Computed values

We ran MACE-MPA-0 (machine-learned potential) on monoclinic InGa2Al4PAs6 [Cm, No. 8] and found that its bulk modulus is 74 GPa.
We ran PBE on cubic Nb3Sb [Pm-3n, No. 223] and found that its bulk modulus is 172 GPa.
We ran SevenNet-l3i5 (machine-learned potential) on cubic Al3BP4 [P-43m, No. 215] and found that its bulk modulus is 108 GPa.
When monoclinic TlBiSSe [C2/m, No. 12] is calculated with PBE, the bulk modulus is 38 GPa.
We ran MACE-MPA-0 (machine-learned potential) on trigonal In2BiTe3 [P-3m1, No. 164] and found that its bulk modulus is 33 GPa.
When trigonal AgCuAl [P3m1, No. 156] is calculated with MACE-MPA-0 (machine-learned potential), the bulk modulus is 94 GPa.
We ran r2SCAN+rVV10 on chalcopyrite magnesium silicon arsenide and found that its bulk modulus is 67 GPa.
We ran PET-OMAD-S (machine-learned potential) on cubic Na3AgLi4S4 [P-43m, No. 215] and found that its bulk modulus is 36 GPa.
When VAlBi [P3112] is calculated with SevenNet-0 (machine-learned potential), the bulk modulus is 65 GPa.
When rhombohedral ordered Hg0.5Zn0.5Se0.5Te0.25S0.25 [R3m, No. 160] is calculated with r2SCAN+D3(BJ), the bulk modulus is 56 GPa.
We ran PET-MAD-S 1.6 (machine-learned potential) on orthorhombic Sn2SiGe3 [Cmc21, No. 36] and found that its bulk modulus is 58 GPa.
We ran PET-OMAD-S (machine-learned potential) on cubic Lu3ScAu4Sn4 [P-43m, No. 215] and found that its bulk modulus is 90 GPa.
When cubic Cr6Cu2CN [Fm-3m, No. 225] is calculated with MACE-MPA-0 (machine-learned potential), the bulk modulus is 202 GPa.
We ran PBEsol on Sn3PbSe3S [P4/mmm] and found that its bulk modulus is 58 GPa.
We ran LDA on W3AlC2 [P63/mmc] and found that its bulk modulus is 261 GPa.
We ran EAM (force field) on rhombohedral Ta3Co2WMo3 [R3, No. 146] and found that its bulk modulus is 189 GPa.
When trigonal Pb2SbAs3O12 [P312, No. 149] is calculated with SevenNet-l3i5 (machine-learned potential), the bulk modulus is 103 GPa.
We ran MACE-MPA-0 (machine-learned potential) on monoclinic WGeSi [Cm, No. 8] and found that its bulk modulus is 228 GPa.
When monoclinic Ge5SnSiC5 [Pm, No. 6] is calculated with PET-OMat-S (machine-learned potential), the bulk modulus is 118 GPa.
We ran PBE on Al2NP [R3m] and found that its bulk modulus is 111 GPa.
We ran SevenNet-0 (machine-learned potential) on ScGaTa2O8 [Cm] and found that its bulk modulus is 108 GPa.
We ran rigid-ion Morse (force field) on trigonal Ba2SrZrTi2O9 [P-3m1, No. 164] and found that its bulk modulus is 167 GPa.
When triclinic In4AlGaP2As4 [P1, No. 1] is calculated with SevenNet-l3i5 (machine-learned potential), the bulk modulus is 56 GPa.
We ran SevenNet-l3i5+D3(BJ) (machine-learned potential) on monoclinic ordered Bi2Se2.5S0.5 [Pm, No. 6] and found that its bulk modulus is 31 GPa.